Calculated properties

With BLYP, we obtain for Ti_Ge in Ge2N2O [Cm, monoclinic] (site fraction 1/12) (remark: doubtful: it includes the strain energy of another functional's geometry) a substitution energy E_sub of -4.36 eV.
Calculations on S_O (site 1 of 4) in GaNbO4 (gallium niobate) [C2/m, monoclinic] (site fraction 1/24) with optB86b-vdW (remark: doubtful: it includes the strain energy of another functional's geometry) yield a substitution energy E_sub of 4.06 eV.
Calculations on Si_Ge in Sr3GeO [Imma, orthorhombic] (site fraction 1/8) with HSE06 hybrid DFT (remark: doubtful: it includes the strain energy of another functional's geometry) yield a substitution energy E_sub of 0.54 eV.
Calculations on Te_As (next to 3 Ga and 1 In) in ordered In0.75Ga0.25P0.25As0.75 [P3m1, trigonal] (site fraction 1/12) with HSE06 hybrid DFT (remark: doubtful) yield a substitution energy E_sub of 0.71 eV.
With DFT (PBEsol), we obtain for N_O in ZnCa3O [R-3m, rhombohedral] (site fraction 1/7) a substitution energy E_sub of 3.37 eV.
Calculations on Zn substituting for Co (site 1 of 2) in Ti6Co7Al16 [Fm-3m] (1 in 7) with DFT (PBEsol) yield a substitution energy E_sub of 1.50 eV.
With DFT-LDA, we obtain for Se_O (next to 1 Ge and 1 Hf) in HfSr3Ge2O9 [P-3m1, trigonal] (site fraction 1/27) (remark: doubtful: it includes the strain energy of another functional's geometry) a substitution energy E_sub of 6.68 eV.
Calculations on In_Al (site 1 of 2) in Zr2Al4C5 [C2/m, monoclinic] (site fraction 1/12) with r2SCAN meta-GGA yield a substitution energy E_sub of 3.10 eV.
Calculations on Sb substituting for Te (site 2 of 5) in Pb8Sn2Se5Te5 [P1] (1 in 10) with r2SCAN meta-GGA (remark: doubtful: it includes the strain energy of another functional's geometry) yield a substitution energy E_sub of 1.38 eV.
With r2SCAN meta-GGA, we obtain for In_Ti in C54 titanium disilicide (site fraction 1/12) a substitution energy E_sub of 4.53 eV.
With DFT (PBEsol), we obtain for Sc substituting for Fe in FeB [Cmcm] (1 in 12) a substitution energy E_sub of 0.61 eV.
With PET-MAD-S 1.6 (machine-learned potential), we obtain for Sn_Zr in ZrHf4C4N [R3m, rhombohedral] (site fraction 1/4) a substitution energy E_sub of 5.06 eV.
With rVV10, we obtain for Zn_Ge in Fe2YbGe2 [I4/mmm, tetragonal] (site fraction 1/10) (remark: doubtful: it includes the strain energy of another functional's geometry) a substitution energy E_sub of 0.50 eV.
Calculations on Cu_Zn in ZnWNb6 [I4/mmm, tetragonal] (site fraction 1/4) with r2SCAN+SOC yield a substitution energy E_sub of 0.33 eV.
With MACE-MPA-0 (machine-learned potential), we obtain for Sn substituting for In in a sheet of InS (1 in 18) a substitution energy E_sub of 0.41 eV.
With r2SCAN meta-GGA, we obtain for La_Ca (next to 4 Ca and 12 Pd) in ordered Ba0.25Ca0.75Pd2 [P3m1, trigonal] (site fraction 1/9) a substitution energy E_sub of -0.43 eV.
With PET-OMat-S+D3(BJ) (machine-learned potential), we obtain for Ca_Ba (6-fold site) in palmierite-type Nb2Ba3O8 (site fraction 1/12) a substitution energy E_sub of 0.44 eV.
With DFT (PBEsol), we obtain for Au_Pt in Ga3PtZr4 [Pmm2, orthorhombic] (site fraction 1/4) a substitution energy E_sub of 1.02 eV.
Calculations on Sb_Se (site 1 of 4) in MoTaS2Se2 [P3m1, trigonal] (site fraction 1/12) with PET-MAD-S 1.6 (machine-learned potential) (remark: doubtful: it includes the strain energy of another functional's geometry) yield a substitution energy E_sub of 1.50 eV.
Calculations on Si_Ge (site 2 of 3) in calcium metagermanate wollastonite [P-1, triclinic] (site fraction 1/6) with MACE-MPA-0 (machine-learned potential) yield a substitution energy E_sub of -3.47 eV.
With HSE06 hybrid DFT, we obtain for Co_Mg in MgO (magnesium oxide) (site fraction 1/27) (remark: doubtful: it includes the strain energy of another functional's geometry) a substitution energy E_sub of 2.82 eV.
With PET-OMat-S (machine-learned potential), we obtain for Au substituting for Ni in Ni2Zr2Ge3 [P21/m] (1 in 8) a substitution energy E_sub of 1.12 eV.
With r2SCAN meta-GGA, we obtain for Sb_Po in CuRa2PoO6 [Fm-3m, cubic] (site fraction 1/4) (remark: doubtful) a substitution energy E_sub of -1.70 eV.
Calculations on Cd_Cu in Ga2CuAu4Sr [R-3m, rhombohedral] (site fraction 1/4) with HSE06 hybrid DFT yield a substitution energy E_sub of 0.09 eV.
Calculations on Pt_Ni in Ni2PdSe2 [C2/m, monoclinic] (site fraction 1/16) with BEEF-vdW (remark: doubtful: it includes the strain energy of another functional's geometry) yield a substitution energy E_sub of 0.44 eV.
Calculations on S_V (site 2 of 3) in V5Ba5O14 [P-3m1, trigonal] (site fraction 1/5) with mBEEF (remark: doubtful: it includes the strain energy of another functional's geometry) yield a substitution energy E_sub of 5.40 eV.
Calculations on In substituting for Zn in MgZnGa [P-6m2] (1 in 12) with r2SCAN+D3(BJ) (remark: doubtful: the cell's symmetry or starting geometry may have kept it from a lower structure) yield a substitution energy E_sub of 0.32 eV.
Calculations on Cr substituting for Fe in H4FeO2Br2 [C2/m] (1 in 5) with DFT (PBEsol) yield a substitution energy E_sub of -0.72 eV.
Calculations on K_La (next to 8 Ge and 4 Pt) in PtLa2Ge3 [Pmm2, orthorhombic] (site fraction 1/8) with HSE06 hybrid DFT yield a substitution energy E_sub of 2.85 eV.
With DFT-LDA, we obtain for W_As in tetragonal ADA (H6AsNO4) (site fraction 1/4) (remark: doubtful: it includes the strain energy of another functional's geometry) a substitution energy E_sub of -0.35 eV.
With MACE-MPA-0 (machine-learned potential), we obtain for Ru_Rh (next to 12 Rh) in Rh7Y [Fm-3m, cubic] (site fraction 1/28) a substitution energy E_sub of 0.08 eV.
Calculations on S_Te in Hf5Te4 [I4/m, tetragonal] (site fraction 1/12) with PET-MAD-S 1.6 (machine-learned potential) yield a substitution energy E_sub of -0.94 eV.